With rev-vdW-DF2//r²SCAN+rVV10, we obtain for the reaction O-H* + Ru(cymene)(chd) → O-Ru(cymene)(chd·H)* (Ru(cymene)(chd) = (1,3-cyclohexadiene)(p-cymene)ruthenium) at a full inhibitor layer of bis(dimethylamino)dimethylsilane (bound by SiMe2(NMe2)2 + H* → SiC4H12N* + C2H7N; 2.1 per nm²), less one molecule per cell, on a-SiO2 (4.1 OH/nm²) (lateral cell area: 1.45 nm²) (remark: not checked against measurements; one patch of a glass that a learned potential made; the reference layer relaxed to a lower form; the slab has a lower form) a ΔETS (vs. separated reactants) of -0.01 eV, an Ea from the adsorbed state of 0.85 eV, an ETS(inhibited) − ETS(uninhibited), each at its best site of 0.47 eV and a ΔE_rxn (separated reactants → adsorbed products) of -0.09 eV.